Relaxed structures from a DFT study of these cases:
- tetrakis(dimethylamido)hafnium adsorbed on a full inhibitor layer of aniline (bound by aniline → C6H6N* + ½ H2; 3.9 per nm²) on Mo(110), with half a layer of O in threefold hollows (2×1)
- the reaction Hf(NMe2)4 → C8H23HfN4* + H* (by C-H scission, on the surface's metal atoms; Hf(NMe2)4 = tetrakis(dimethylamido)hafnium) at a full inhibitor layer of aniline (bound by aniline → C6H6N* + ½ H2; 3.9 per nm²) on Mo(110), with half a layer of O in threefold hollows (2×1)
- the reaction [C6H6N]* + Hf(NMe2)4 → NMe2* + [C6H6N]Hf(NMe2)3 (Hf(NMe2)4 = tetrakis(dimethylamido)hafnium) at a full inhibitor layer of aniline (bound by aniline → C6H6N* + ½ H2; 3.9 per nm²) on Mo(110), with half a layer of O in threefold hollows (2×1)
- the reaction Hf(NMe2)4 → HfC6H18N3* + C2H6N* (Hf(NMe2)4 = tetrakis(dimethylamido)hafnium) at a full inhibitor layer of aniline (bound by aniline → C6H6N* + ½ H2; 3.9 per nm²) on Mo(110), with half a layer of O in threefold hollows (2×1)
- tetrakis(dimethylamido)hafnium adsorbed on a full inhibitor layer of aniline (bound by aniline → C6H6N* + ½ H2; 3.9 per nm²), less one molecule per cell, on Mo(110), with half a layer of O in threefold hollows (2×1)
- the reaction Hf(NMe2)4 → C8H23HfN4* + H* (by C-H scission, on the surface's metal atoms; Hf(NMe2)4 = tetrakis(dimethylamido)hafnium) at a full inhibitor layer of aniline (bound by aniline → C6H6N* + ½ H2; 3.9 per nm²), less one molecule per cell, on Mo(110), with half a layer of O in threefold hollows (2×1)
- the reaction [C6H5N]H* + Hf(NMe2)4 → [C6H5N]Hf(NMe2)3* + HNMe2 (Hf(NMe2)4 = tetrakis(dimethylamido)hafnium) at a full inhibitor layer of aniline (bound by aniline → C6H6N* + ½ H2; 3.9 per nm²), less one molecule per cell, on Mo(110), with half a layer of O in threefold hollows (2×1)
- the reaction Hf(NMe2)4 → HfC6H18N3* + C2H6N* (Hf(NMe2)4 = tetrakis(dimethylamido)hafnium) at a full inhibitor layer of aniline (bound by aniline → C6H6N* + ½ H2; 3.9 per nm²), less one molecule per cell, on Mo(110), with half a layer of O in threefold hollows (2×1)

They can include metastable forms and reference structures, such as a clean host or a free molecule. Learned potentials proposed many of the starting structures, and made any amorphous part.

A slab (C44H60HfMo104N10O13), relaxed in r2SCAN+rVV10 with the first 52 atoms held:
232
Lattice="13.7045 0 0 -5.4097 13.2607 0 0 0 32.5" pbc="T T F"
Mo 2.164 0.51 6
Mo 9.016 0.51 6
Mo -0.361 1.53 6
Mo 6.492 1.53 6
Mo 3.967 2.55 6
Mo 10.819 2.55 6
Mo 1.443 3.57 6
Mo 8.295 3.57 6
Mo -1.082 4.59 6
Mo 5.77 4.59 6
Mo 3.246 5.61 6
Mo 10.098 5.61 6
Mo 0.721 6.63 6
Mo 7.573 6.63 6
Mo -1.803 7.65 6
Mo 5.049 7.65 6
Mo 2.525 8.671 6
Mo 9.377 8.671 6
Mo 0 9.691 6
Mo 6.852 9.691 6
Mo -2.525 10.711 6
Mo 4.328 10.711 6
Mo 1.803 11.731 6
Mo 8.655 11.731 6
Mo -0.721 12.751 6
Mo 6.131 12.751 6
Mo 0 0 8.223
Mo 6.852 0 8.223
Mo 4.328 1.02 8.223
Mo 11.18 1.02 8.223
Mo 1.803 2.04 8.223
Mo 8.655 2.04 8.223
Mo -0.721 3.06 8.223
Mo 6.131 3.06 8.223
Mo 3.606 4.08 8.223
Mo 10.459 4.08 8.223
Mo 1.082 5.1 8.223
Mo 7.934 5.1 8.223
Mo -1.443 6.12 8.223
Mo 5.41 6.12 8.223
Mo 2.885 7.14 8.223
Mo 9.737 7.14 8.223
Mo 0.361 8.161 8.223
Mo 7.213 8.161 8.223
Mo -2.164 9.181 8.223
Mo 4.688 9.181 8.223
Mo 2.164 10.201 8.223
Mo 9.016 10.201 8.223
Mo -0.361 11.221 8.223
Mo 6.492 11.221 8.223
Mo -2.885 12.241 8.223
Mo 3.967 12.241 8.223
Mo 2.2 0.52 10.418
Mo -0.365 1.539 10.445
Mo 10.858 2.564 10.428
Mo 5.813 4.588 10.426
Mo 0.763 6.638 10.43
Mo -1.807 7.649 10.447
Mo 9.408 8.673 10.42
Mo 6.846 9.687 10.442
Mo 4.361 10.713 10.444
Mo 1.829 11.728 10.412
Mo -0.724 12.751 10.444
Mo 9.049 0.512 10.47
Mo 6.491 1.518 10.496
Mo 3.999 2.563 10.453
Mo 1.441 3.568 10.492
Mo 8.29 3.567 10.457
Mo -1.051 4.605 10.45
Mo 3.246 5.614 10.451
Mo 10.091 5.609 10.492
Mo 7.597 6.636 10.452
Mo 5.037 7.65 10.497
Mo 2.55 8.683 10.459
Mo -0.013 9.691 10.477
Mo -2.513 10.721 10.462
Mo 8.669 11.734 10.465
Mo 6.135 12.764 10.465
Mo 3.806 4.039 12.549
Mo -1.239 6.089 12.541
Mo 7.402 8.13 12.545
Mo 8.846 2.01 12.585
Mo 2.354 10.194 12.604
Mo 9.011 10.211 12.629
Mo -0.228 11.176 12.605
Mo -5.237 13.231 12.568
Mo 6.833 0.021 12.663
Mo 4.305 0.994 12.73
Mo 11.267 1.069 12.747
Mo 1.775 2.06 12.661
Mo -0.746 3.044 12.741
Mo 10.439 4.106 12.667
Mo 7.893 5.059 12.75
Mo 5.385 6.147 12.671
Mo 0.348 8.174 12.662
Mo 6.461 11.193 12.732
Mo -2.781 12.264 12.708
Mo 3.969 12.265 12.666
Mo 6.205 3.07 12.779
Mo 1.152 5.134 12.784
Mo 2.85 7.131 12.752
Mo 9.775 7.157 12.756
Mo -2.224 9.136 12.765
Mo 4.755 9.224 12.803
H 1.244 11.519 13.729
O 8.44 0.425 13.823
O 3.374 2.506 13.813
O -1.661 4.587 13.82
O 6.995 6.615 13.809
O -0.566 9.595 13.832
O 8.126 11.658 13.804
O 5.934 1.391 13.904
O 0.903 3.435 13.881
O 9.545 5.472 13.874
O 4.509 7.52 13.884
O 1.935 8.645 13.853
O -3.139 10.635 13.856
O 5.532 12.677 13.859
N -1.732 12.981 14.448
N 12.301 1.846 14.47
N 7.235 3.873 14.489
N 2.245 5.9 14.468
N -2.851 7.864 14.484
N 5.883 9.985 14.481
H -0.512 1.432 14.746
H 3.131 5.456 14.719
H -2.067 7.245 14.688
H 6.719 9.444 14.71
H -0.806 12.637 14.706
H 8.134 3.507 14.806
H -4.307 12.695 15.194
H 9.744 1.685 15.342
H 4.694 3.408 15.262
H 9.134 9.853 15.341
H -0.259 5.697 15.469
C 3.059 0.237 15.597
C 11.744 2.424 15.64
C 6.569 4.408 15.627
H 0.789 9.661 15.627
C 1.742 6.466 15.669
C 10.166 7.993 15.716
C 5.482 10.601 15.706
C 1.685 0.093 15.826
H 3.547 9.687 15.787
C 5.229 4.113 15.888
H 7.339 11.646 15.882
C 10.39 2.304 15.959
C 0.417 6.297 16.071
C 9.324 9.062 16.052
H -0.076 3.253 16.232
H 3.645 7.317 16.158
C 0.811 10.567 16.23
H -2.171 10.732 16.195
H 4.86 1.169 16.274
H 8.297 5.49 16.29
H -1.236 9.23 16.276
C 4.239 10.361 16.285
H 1.732 11.139 16.27
H 10.956 6.117 16.399
C 6.388 11.444 16.36
C 3.822 0.966 16.519
H 7.028 1.634 16.494
C -1.119 3.133 16.505
C 7.263 5.246 16.504
C 2.622 7.182 16.489
H 1.435 13.165 16.589
C 10.387 6.999 16.681
C -1.436 10.173 16.781
C 1.082 0.763 16.884
N -0.208 10.964 16.895
H 0.013 0.663 17.032
C 4.586 4.676 16.987
C 9.892 2.91 17.11
C 7.159 0.783 17.178
H 3.541 4.446 17.164
H 8.838 2.838 17.341
C -0.006 6.828 17.288
C 8.808 9.168 17.339
H 8.227 0.648 17.388
C 3.923 10.941 17.514
C 3.206 1.62 17.588
C 6.619 5.789 17.606
H -1.027 6.676 17.61
H 8.177 10.015 17.583
C 6.061 12.03 17.569
C 12.09 3.691 17.673
C 2.191 7.705 17.698
C 1.829 1.548 17.755
C 5.276 5.517 17.85
H -1.853 9.978 17.773
C 10.736 3.589 17.978
C 9.883 7.122 17.965
H 2.969 10.729 17.989
C 0.871 7.527 18.104
H 6.768 12.688 18.063
C 4.825 11.779 18.155
H -3.139 11.958 18.247
H 3.811 2.223 18.254
H -0.941 4.226 18.333
H 7.168 6.451 18.264
H 2.892 8.248 18.323
C 9.106 8.223 18.312
N 6.361 0.916 18.387
Hf -0.192 12.549 18.497
H 1.344 2.081 18.564
H 6.479 3.014 18.553
H 4.769 5.963 18.697
H 10.088 6.344 18.692
H 10.339 4.027 18.886
C 6.65 2.106 19.147
H 0.529 7.914 19.055
H 4.576 12.232 19.105
H 8.714 8.328 19.317
C -3.086 12.075 19.334
H 7.697 2.125 19.485
H -3.868 12.796 19.609
H -3.349 11.106 19.788
N 1.03 11.586 19.792
N -1.774 12.515 19.757
H -0.36 10 19.904
H 6.01 2.153 20.031
H 2.593 12.96 20.007
H 1.308 9.557 20.302
C 0.555 10.353 20.389
H 3.017 11.289 20.441
C 2.221 12.047 20.47
C -1.718 12.739 21.185
H 3.037 0.309 21.486
H 0.336 10.481 21.46
H 2.018 12.254 21.533
H -0.7 12.983 21.498
H -2.043 11.85 21.746

A slab (C44H60HfMo104N10O13), relaxed in r2SCAN+rVV10 with the first 52 atoms held:
232
Lattice="13.7045 0 0 -5.4097 13.2607 0 0 0 32.5" pbc="T T F"
Mo 2.164 0.51 6
Mo 9.016 0.51 6
Mo -0.361 1.53 6
Mo 6.492 1.53 6
Mo 3.967 2.55 6
Mo 10.819 2.55 6
Mo 1.443 3.57 6
Mo 8.295 3.57 6
Mo -1.082 4.59 6
Mo 5.77 4.59 6
Mo 3.246 5.61 6
Mo 10.098 5.61 6
Mo 0.721 6.63 6
Mo 7.573 6.63 6
Mo -1.803 7.65 6
Mo 5.049 7.65 6
Mo 2.525 8.671 6
Mo 9.377 8.671 6
Mo 0 9.691 6
Mo 6.852 9.691 6
Mo -2.525 10.711 6
Mo 4.328 10.711 6
Mo 1.803 11.731 6
Mo 8.655 11.731 6
Mo -0.721 12.751 6
Mo 6.131 12.751 6
Mo 0 0 8.223
Mo 6.852 0 8.223
Mo 4.328 1.02 8.223
Mo 11.18 1.02 8.223
Mo 1.803 2.04 8.223
Mo 8.655 2.04 8.223
Mo -0.721 3.06 8.223
Mo 6.131 3.06 8.223
Mo 3.606 4.08 8.223
Mo 10.459 4.08 8.223
Mo 1.082 5.1 8.223
Mo 7.934 5.1 8.223
Mo -1.443 6.12 8.223
Mo 5.41 6.12 8.223
Mo 2.885 7.14 8.223
Mo 9.737 7.14 8.223
Mo 0.361 8.161 8.223
Mo 7.213 8.161 8.223
Mo -2.164 9.181 8.223
Mo 4.688 9.181 8.223
Mo 2.164 10.201 8.223
Mo 9.016 10.201 8.223
Mo -0.361 11.221 8.223
Mo 6.492 11.221 8.223
Mo -2.885 12.241 8.223
Mo 3.967 12.241 8.223
Mo 2.193 0.506 10.429
Mo 9.047 0.524 10.447
Mo -0.359 1.516 10.438
Mo 3.99 2.557 10.442
Mo 10.861 2.571 10.412
Mo 8.307 3.581 10.433
Mo -1.054 4.603 10.436
Mo 5.81 4.581 10.406
Mo 3.25 5.603 10.434
Mo 0.738 6.632 10.44
Mo -1.79 7.65 10.429
Mo 9.388 8.67 10.423
Mo 1.846 11.73 10.418
Mo -0.731 12.752 10.447
Mo 6.491 1.527 10.484
Mo 1.435 3.569 10.483
Mo 10.116 5.626 10.503
Mo 7.597 6.649 10.452
Mo 5.042 7.633 10.469
Mo 2.56 8.68 10.474
Mo 0.036 9.699 10.454
Mo 6.846 9.695 10.47
Mo -2.526 10.712 10.488
Mo 4.344 10.71 10.489
Mo 8.657 11.721 10.486
Mo 6.13 12.749 10.502
Mo 3.818 4.022 12.538
Mo 6.831 0.035 12.632
Mo 1.796 2.058 12.645
Mo 8.861 2.069 12.562
Mo 10.48 4.133 12.649
Mo 5.411 6.104 12.624
Mo 7.395 8.128 12.576
Mo 0.389 8.203 12.61
Mo -2.196 9.261 12.608
Mo -0.152 11.205 12.556
Mo -5.246 13.21 12.588
Mo 11.261 1.098 12.725
Mo -0.742 3.088 12.701
Mo 6.218 3.061 12.729
Mo 1.151 5.118 12.732
Mo 7.91 5.089 12.718
Mo -1.257 6.178 12.709
Mo 2.861 7.095 12.714
Mo 9.871 7.161 12.734
Mo 8.971 10.189 12.69
Mo 3.952 12.305 12.674
Mo 4.285 0.967 12.753
Mo 4.809 9.139 12.759
Mo 2.282 10.301 12.777
Mo -2.853 12.307 12.786
Mo 6.378 11.14 12.882
O 8.424 0.542 13.787
O 5.941 1.383 13.842
O 3.399 2.522 13.814
O 0.91 3.433 13.842
O -1.63 4.532 13.85
O 9.535 5.502 13.847
O 6.977 6.565 13.817
O 1.932 8.567 13.81
O -0.569 9.616 13.784
O 8.104 11.631 13.829
O 4.523 7.419 13.854
O -3.115 10.585 13.863
O 5.538 12.767 13.876
N 12.405 1.828 14.374
N 7.44 3.651 14.386
N 2.371 5.711 14.39
N -2.292 7.329 14.356
H -1.704 8.168 14.379
H 8.44 3.421 14.466
H 3.289 5.263 14.479
N -1.702 12.992 14.49
H -0.392 1.395 14.564
N 5.468 10.053 14.631
H -0.92 12.346 14.609
C 3.25 11.159 14.82
H 3.739 12.135 14.785
C 4.155 10.064 15.083
H 0.137 6.945 15.322
H 6.252 7.842 15.335
H 1.839 1.546 15.389
H 9.943 1.488 15.434
H 4.981 2.95 15.377
H 1.404 12.136 15.367
C 1.967 11.21 15.454
C 11.942 2.253 15.65
C 6.99 3.673 15.732
C 1.89 5.769 15.71
H 8.457 8.379 15.731
C 3.38 0.099 15.813
H 10.884 5.075 15.839
H 8.222 6.63 15.808
C -2.55 7.202 15.756
H 8.337 13.052 15.846
C 3.651 9.041 15.938
H 6.596 12.825 15.928
H -2.243 9.316 16.015
C 10.655 1.971 16.096
H 0.125 3.15 16.137
C 5.709 3.262 16.114
H 5.148 6.221 16.094
C 0.721 6.433 16.077
H 4.219 8.138 16.071
C 2.4 1.032 16.159
C 7.983 7.571 16.3
N 6.525 7.804 16.317
C 1.547 10.196 16.284
H -3.917 11.151 16.307
H 8.891 4.363 16.436
H 3.518 4.564 16.417
C 10.888 5.996 16.404
C -0.849 2.862 16.519
C -2.449 8.376 16.52
C 2.405 9.116 16.521
C 7.524 12.669 16.477
H -0.549 12.017 16.596
C 7.903 4.031 16.73
C 2.631 5.115 16.704
H 0.575 10.225 16.761
N 7.738 11.272 16.762
H 4.793 12.789 16.838
C 5.739 6.679 16.885
C -1.312 12.744 16.851
Hf 6.213 9.983 16.965
H 2.094 8.319 17.184
C 9.105 11.019 17.158
H 6.4 5.922 17.291
H 8.381 7.58 17.31
H 12.92 0.018 17.394
C 10.324 2.193 17.429
C 0.34 6.479 17.41
C 2.153 1.324 17.495
C 5.378 3.184 17.462
H 9.205 10.002 17.531
H 1.385 2.047 17.739
H 4.394 2.82 17.734
H -0.55 7.024 17.684
H 5.069 7.02 17.676
H 3.273 12.53 17.697
H 9.337 1.923 17.776
C -1.189 3.081 17.842
C 10.682 5.991 17.779
C 4.363 12.387 17.755
C -2.624 8.35 17.895
N 4.712 11.002 17.936
C 2.247 5.164 18.033
H -4.281 11.713 17.95
C 7.562 3.957 18.071
C -1.564 13.036 18.181
C 11.256 2.716 18.312
H 10.477 5.048 18.267
C 6.296 3.523 18.448
C 1.098 5.86 18.397
C 2.864 0.702 18.514
H -0.47 3.545 18.507
C 10.775 7.153 18.534
H -2.528 9.269 18.462
H 4.733 13.01 18.584
H 8.292 4.238 18.823
H 2.849 4.657 18.78
H 7.005 7.127 18.834
N 6.902 9.242 18.786
H 2.868 10.417 18.778
C 3.946 10.411 19.005
H -0.99 12.539 18.954
H 4.248 9.376 19.183
H 7.033 11.299 19.292
H 11 2.854 19.357
H 0.789 5.915 19.434
H 6.03 3.446 19.496
C 7.119 7.994 19.476
H 2.654 0.935 19.551
H 10.628 7.123 19.607
C 7.176 10.314 19.737
H 8.132 7.948 19.908
H 4.081 10.967 19.946
H 8.214 10.257 20.101
H 6.416 7.872 20.319
H 6.52 10.244 20.619

A slab (C42H53HfMo104N9O13), relaxed in r2SCAN+rVV10 with the first 52 atoms held:
222
Lattice="13.7045 0 0 -5.4097 13.2607 0 0 0 32.5" pbc="T T F"
Mo 2.164 0.51 6
Mo 9.016 0.51 6
Mo -0.361 1.53 6
Mo 6.492 1.53 6
Mo 3.967 2.55 6
Mo 10.819 2.55 6
Mo 1.443 3.57 6
Mo 8.295 3.57 6
Mo -1.082 4.59 6
Mo 5.77 4.59 6
Mo 3.246 5.61 6
Mo 10.098 5.61 6
Mo 0.721 6.63 6
Mo 7.573 6.63 6
Mo -1.803 7.65 6
Mo 5.049 7.65 6
Mo 2.525 8.671 6
Mo 9.377 8.671 6
Mo 0 9.691 6
Mo 6.852 9.691 6
Mo -2.525 10.711 6
Mo 4.328 10.711 6
Mo 1.803 11.731 6
Mo 8.655 11.731 6
Mo -0.721 12.751 6
Mo 6.131 12.751 6
Mo 0 0 8.223
Mo 6.852 0 8.223
Mo 4.328 1.02 8.223
Mo 11.18 1.02 8.223
Mo 1.803 2.04 8.223
Mo 8.655 2.04 8.223
Mo -0.721 3.06 8.223
Mo 6.131 3.06 8.223
Mo 3.606 4.08 8.223
Mo 10.459 4.08 8.223
Mo 1.082 5.1 8.223
Mo 7.934 5.1 8.223
Mo -1.443 6.12 8.223
Mo 5.41 6.12 8.223
Mo 2.885 7.14 8.223
Mo 9.737 7.14 8.223
Mo 0.361 8.161 8.223
Mo 7.213 8.161 8.223
Mo -2.164 9.181 8.223
Mo 4.688 9.181 8.223
Mo 2.164 10.201 8.223
Mo 9.016 10.201 8.223
Mo -0.361 11.221 8.223
Mo 6.492 11.221 8.223
Mo -2.885 12.241 8.223
Mo 3.967 12.241 8.223
Mo 2.193 0.506 10.43
Mo 9.046 0.526 10.444
Mo -0.359 1.517 10.439
Mo 3.989 2.557 10.444
Mo 10.862 2.572 10.408
Mo 8.303 3.581 10.432
Mo -1.052 4.601 10.44
Mo 5.81 4.583 10.409
Mo 3.251 5.602 10.433
Mo 0.738 6.632 10.442
Mo -1.789 7.65 10.432
Mo 9.386 8.669 10.428
Mo 1.844 11.733 10.414
Mo -0.733 12.752 10.448
Mo 6.488 1.527 10.483
Mo 1.433 3.569 10.486
Mo 10.116 5.627 10.503
Mo 7.598 6.651 10.458
Mo 5.046 7.635 10.468
Mo 2.559 8.681 10.47
Mo 0.035 9.698 10.457
Mo 6.85 9.694 10.465
Mo -2.525 10.71 10.491
Mo 4.342 10.711 10.481
Mo 8.659 11.721 10.488
Mo 6.131 12.749 10.494
Mo 8.858 2.064 12.548
Mo 3.812 4.026 12.542
Mo 6.827 0.037 12.631
Mo 10.471 4.13 12.649
Mo 5.417 6.108 12.628
Mo 7.391 8.128 12.6
Mo 0.393 8.197 12.618
Mo -2.194 9.259 12.616
Mo -0.153 11.204 12.559
Mo -5.248 13.211 12.591
Mo 11.261 1.095 12.717
Mo 1.785 2.06 12.65
Mo -0.751 3.084 12.711
Mo 6.209 3.067 12.739
Mo 1.156 5.119 12.746
Mo 7.908 5.079 12.725
Mo -1.253 6.172 12.707
Mo 2.863 7.103 12.7
Mo 9.871 7.16 12.739
Mo 4.815 9.138 12.745
Mo 8.977 10.189 12.692
Mo 3.954 12.304 12.665
Mo 4.286 0.97 12.751
Mo 2.281 10.304 12.763
Mo 6.391 11.148 12.843
Mo -2.853 12.312 12.792
O 8.419 0.54 13.78
O 5.941 1.382 13.849
O 3.392 2.518 13.805
O 9.536 5.502 13.844
O 6.991 6.564 13.817
O 4.519 7.426 13.836
O 1.941 8.577 13.807
O -0.563 9.621 13.787
O 8.102 11.626 13.832
O 0.897 3.432 13.856
O -1.641 4.532 13.852
O -3.111 10.589 13.867
O 5.548 12.757 13.863
N 12.355 1.834 14.389
N 7.387 3.708 14.398
H 3.364 5.345 14.444
N 2.406 5.711 14.385
N -2.282 7.324 14.353
H -1.661 8.139 14.372
H 8.351 3.39 14.546
N -1.714 13.007 14.497
H -0.443 1.42 14.615
N 5.493 10.051 14.59
H -0.931 12.363 14.625
C 3.274 11.166 14.822
H 3.762 12.142 14.777
C 4.177 10.068 15.077
H 9.845 1.416 15.317
H 4.913 3 15.347
H 1.795 1.543 15.36
H -0.083 6.085 15.398
H 1.431 12.136 15.382
C 2 11.214 15.462
C 11.811 2.237 15.638
H 7.765 8.473 15.641
C 6.865 3.859 15.716
C 2.034 5.884 15.73
C 3.379 0.152 15.813
H 10.74 5.107 15.838
C -2.543 7.21 15.753
H 8.339 13.069 15.758
C 3.707 9.043 15.933
C 10.502 1.929 16.009
H -2.082 9.296 16.015
C 2.381 1.074 16.139
C 5.589 3.423 16.077
C 0.713 6.075 16.135
H 7.155 6.902 16.137
H 4.329 8.169 16.091
H 6.619 12.904 16.112
H -0.053 3.156 16.238
C 1.583 10.179 16.272
H 8.692 4.726 16.413
H 4.067 5.666 16.397
C 10.812 6.026 16.4
H -3.829 11.192 16.364
C 7.616 7.816 16.519
C -2.357 8.373 16.519
C 2.444 9.104 16.502
C 7.623 12.728 16.519
C -1.046 2.859 16.56
H -0.5 12.141 16.624
C 7.715 4.364 16.704
C 3.039 5.822 16.707
H 0.606 10.194 16.742
Hf 6.192 10.198 16.735
N 7.827 11.335 16.816
H 8.615 7.584 16.903
C -1.282 12.856 16.861
H 2.125 8.3 17.152
C 9.183 11.035 17.203
C 10.071 2.181 17.308
H 13.165 0.104 17.406
C 5.195 3.464 17.41
C 2.144 1.41 17.466
C 0.414 6.214 17.484
N 6.802 8.485 17.52
H 9.254 9.996 17.518
H 9.06 1.913 17.59
H 1.365 2.128 17.694
H 4.209 3.102 17.671
C 10.592 6.039 17.775
H -0.615 6.359 17.781
C 12.228 3.088 17.856
C -2.538 8.361 17.892
C 7.315 4.401 18.029
H -4.191 11.678 18.032
C 2.733 5.946 18.051
C 10.939 2.728 18.243
N 5.008 10.992 18.203
H 5.698 12.983 18.199
C -1.525 13.192 18.183
H 10.307 5.116 18.26
C 6.052 3.942 18.392
C 1.413 6.149 18.449
C 2.885 0.844 18.496
C 10.763 7.192 18.529
H -2.382 9.272 18.458
H -0.805 3.562 18.564
H 6.093 6.832 18.626
H 4.128 9.118 18.629
H 4.028 12.785 18.731
H 7.991 4.796 18.778
H 3.529 5.882 18.785
C 6.674 7.756 18.756
C 5.03 12.33 18.755
H 3.064 10.504 18.896
C 4.105 10.155 18.968
H -0.927 12.741 18.966
H 7.662 7.465 19.138
H 10.609 2.887 19.263
H 5.741 3.955 19.431
H 2.687 1.114 19.526
H 1.164 6.249 19.499
H 6.185 8.373 19.51
H 10.599 7.177 19.6
H 5.359 12.326 19.806
H 4.381 10.161 20.034
